crystal & case & method & remark & dTS(C–S) of the bond cleaved in the reaction [Å] & lower bound on the imaginary frequency of the transition state [1/cm] \\
\hline
clean (111) surface of copper & reaction Et2S → C2H5S* + C2H5* (Et2S = diethyl sulfide), 0.88 nm² supercell & r2SCAN+rVV10 & a structure isn't fully relaxed & 2.52 & 343 \\